DFT results

We ran r²SCAN on threefold-coordinated Si atom bonded to two Si and one O, close to the HfO2/Si(001) interface (0.6 Å into the Si from interface 2, the lower (001) face of Si against HfO2, total charge -1, reaction: Si-H → H in one of that atom's back bonds) (remark: one path at one site in one model; a carrier stays in the bands, so the reacting atoms have another charge; only H's modes are counted; the same calculation in HSE06 missed its lab check) and found that its ZPE(TS) − ZPE(initial state), H isotope is -0.061 eV, its zero-point energy contribution to the forward reaction barrier for deuterium is -0.043 eV, its ΔZPE of the reverse barrier with hydrogen is -0.041 eV, its ΔZPE of the reverse barrier with deuterium is -0.029 eV, its change in reaction energy due to zero-point energy, for hydrogen is -0.020 eV and its difference in zero-point energy between products and reactants, with deuterium is -0.014 eV.

We ran HSE06//r²SCAN+rVV10 on the reaction O(surface) + Br2(g) → 2 Br(surface) + 1/2 O2(g) on pristine rutile GeO2(110) after substitution of 2 Br for each of 5.6 O/nm² (1.07 nm² cell) (remark: not checked against measurements; a rebuilt layer, which a real surface needn't reach; sensitive to the slab's thickness) and found that its average ΔE of reaction over the coverage range from zero to the present coverage is 0.60 eV.

We ran DD-r²SCAN on a Sb substitutional on La in A-La2O3 (net spin 1 μB at charge +1 and 0 μB at charge 0) (remark: one charge is never the lowest (negative U); the host also self-traps holes; such values missed their lab check) and found that its photon energy of vertical emission on hole capture at charge 0, if radiative is 1.18 eV and its vertical photoionization energy for hole emission from charge state +1 is 3.64 eV.

We ran rev-vdW-DF2 on the surface reaction HCHO_ads → CH2_ads + O_ads on Mo(110) with 8.9 × 10¹⁴ cm⁻² of preadsorbed Cl (1.12 nm² cell) (remark: this method missed its lab check on clean surfaces' barriers; the layer rearranges into a higher form than its reference, and a lower one may exist; any barrier to entering the layer is left out) and found that its transition-state energy referenced to the vapour-phase reactant is -0.16 eV.

When the reaction MeOH → OMe* + H* (dissociative adsorption) on bare Ge(100), with buckled dimers (p(2×2)) (1.28 nm² cell) is calculated with r²SCAN+rVV10 (remark: this method missed its lab check on barriers), the transition-state energy relative to the adsorbed state is 0.83 eV, the ΔETS with reactants at infinite separation as reference is -0.05 eV and the activation energy for the back reaction is 1.22 eV.

We ran RPBE//r²SCAN+rVV10 on the reaction AlCl3(NMe3)2* + 3 H* (on O) → Al vacancy holding 3 H + AlCl3(NMe3)2(g) at a top Al atom (originally bonded to 3 O) on pristine α-Al2O3(0001) (1.37 nm² cell) (remark: not checked against measurements; a state may be metastable) and found that its etch product desorption energy is 0.25 eV.

When the reaction SiH3Cl(g) → SiH2Cl* + H* (dissociative adsorption; SiH2Cl goes to the Ge atom and H to the Sn atom) at the two atoms of one dimer (bare Ge and bare Sn) on 2×1-reconstructed Ge(001), otherwise H-terminated (2.56 nm² cell) is calculated with HSE06-D3(BJ)//r²SCAN+rVV10 (remark: r2SCAN+rVV10 missed its lab check on barriers), the transition-state energy relative to the adsorbed state is 0.91 eV, the ΔETS with reactants at infinite separation as reference is 0.32 eV, the activation energy for the back reaction is 1.84 eV and the overall energy barrier (largest rise from any state to a later one) is 0.91 eV.

We ran rev-vdW-DF2 on r²SCAN+rVV10 geometries on one Ar atom in Ga2O3 glass (remark: not checked against measurements; a learned potential made the glass) and found that its insertion energy at the most favorable site (from the gas phase, negative when bound, median across 5 cells) is 0.94 eV.